Simulation summary

Compound & Symmetry & Functional & Result \\
\hline
Ba6Au2O & P21/c & DFT (r2SCAN) & number of electrons in occupied 5p states per Ba atom 6.0; centroid of the occupied Ba 5p PDOS (EF = 0) -14.45 eV; number of electrons in occupied 5d states per Au atom 9.8; centroid of the occupied Au 5d PDOS (EF = 0) -4.60 eV; number of electrons in occupied 2p states per O atom 5.3; centroid of the occupied O 2p PDOS (EF = 0) -3.88 eV \\
DyCo(CN)6 & P63/mmc, #194 & DFT (r2SCAN) & number of electrons in occupied 2p states per N atom 3.6; occupied N 2p band center relative to the valence band maximum -2.28 eV \\
CoFeSb4O12 & Cmmm, #65 & r2SCAN+U & Co-site μ_spin magnitude (incl. SOC) 2.61 Bohr magnetons; Fe-site μ_spin magnitude (incl. SOC) 3.47 Bohr magnetons \\
Ag3MnBr2F6 & C2/m & r2SCAN+U & mean Ag Bader volume 18.5 Å^3; mean Mn Bader volume 6.3 Å^3; mean Br Bader volume 27.8 Å^3; mean F Bader volume 13.8 Å^3 \\
KPaO2Se & P4mm & hybrid DFT (HSE06) & calculated band gap 2.99 eV \\
NaAgCaF4 & Imma, #74 & DFT (r2SCAN) & splitting of the top two valence bands 0.01 eV \\
MoSb2S & C2/m, #12 & DFT (r2SCAN) & average imaginary part of the interband relative permittivity (800–2500 nm) 13 \\
Sn3O4 & P42/mbc, #135 & r2SCAN shifted to the HSE06 gap & no(589 nm) 2.38; n (E ∥ c, λ = 589 nm) 2.42 \\
In3SnI5 & C2/c, #15 & r2SCAN+rVV10 & mean In Bader volume 29.0 Å^3; mean Sn Bader volume 26.2 Å^3; mean I Bader volume 44.6 Å^3 \\
Mg4Zn2In & R-3m, #166 & DFT (r2SCAN) & number of electrons in occupied 3d states per Zn atom 10; centroid of the occupied Zn 3d PDOS (EF = 0) -7.65 eV; number of electrons in occupied 5s states per In atom 1.7; centroid of the occupied In 5s PDOS (EF = 0) -5.93 eV; number of electrons in occupied 5p states per In atom 3.7; centroid of the occupied In 5p PDOS (EF = 0) -3.03 eV \\
AmScSb & P4/nmm, #129 & r2SCAN+rVV10 & imaginary part of the dielectric constant due to interband transitions at 3 eV 10; imaginary part of the dielectric constant due to interband transitions at 5 eV 7.9 \\
KCeCu2Cl8 & P-1, #2 & r2SCAN+U & magnetization M 0.00 μB/atom \\
CaPd6Sn & P-6m2 & DFT (r2SCAN) & ΔHf -0.50 eV/atom \\
BaZn2(AsO4)2 & R-3, #148 & DFT (r2SCAN) & m* of holes parallel to the (001) plane 1.9 m0; hole effective mass along the c axis 17 m0 \\
MgTi3V5O16 & P1, #1 & r2SCAN+U & n-type DOS effective mass 3.9 m0; electron effective density of states (Nc) at room temperature 1.9e+20 cm^-3; splitting between the lowest CB and the next like-spin CB 0.20 eV; energy of the opposite-spin conduction band minimum above the CBM 0.65 eV; effective mass of a hole (m*h) 7.8 m0; DOS effective mass m*_DOS (holes) 5.0 m0 \\
Mg14MnTiO16 & Pmmm, #47 & r2SCAN+U & average electron effective mass 0.37 m0 \\
Y2MnNi3P4 & P-4m2, #115 & DFT (r2SCAN) & EFG Vzz (Y) -0.24 ×10²¹ V/m²; asymmetry parameter of the electric field gradient at Y 0.94; EFG Vzz (Mn) -0.01 ×10²¹ V/m² \\
Rb3Ac2PuS6 & C2/m, #12 & r2SCAN+rVV10 & ΔHf -2.10 eV/atom \\
Mg2FeO3 & Cm & r2SCAN+U & elastic stiffness C11 299 GPa; elastic stiffness C12 100 GPa; elastic stiffness C13 94.6 GPa; elastic stiffness C22 328 GPa; elastic stiffness C23 93.1 GPa; elastic stiffness C33 330 GPa \\
FeCoSi & P-62m, #189 & DFT (r2SCAN) & ρλ along the worst axis 36.2 ×10⁻¹⁶ Ω m²; spin polarisation of the current 70 % \\
simple cubic Bi & Pm-3m & r2SCAN+rVV10 & Bi 6s projected DOS at the Fermi level (states/eV per Bi atom) 0.043; Bi 6p projected DOS at the Fermi level (states/eV per Bi atom) 0.47 \\
Ti2MoAl & Fm-3m, #225 & DFT (r2SCAN) & imaginary part of the dielectric constant due to interband transitions at 0.5 eV 17; imaginary part of the dielectric constant due to interband transitions at 0.75 eV 28; imaginary part of the dielectric constant due to interband transitions at 1 eV 52; imaginary part of the dielectric constant due to interband transitions at 1.25 eV 51; imaginary part of the dielectric constant due to interband transitions at 1.5 eV 43; imaginary part of the dielectric constant due to interband transitions at 2 eV 23 \\
Zr2Co3Ge & R-3m & DFT (r2SCAN) & ρλ along the worst axis 18.3 ×10⁻¹⁶ Ω m² \\
KAg5F8 & P1, #1 & hybrid DFT (HSE06) & maximum absolute local magnetic moment on Ag (atomic-sphere integration) 0.57 Bohr magnetons; maximum absolute local magnetic moment on F (atomic-sphere integration) 0.12 Bohr magnetons \\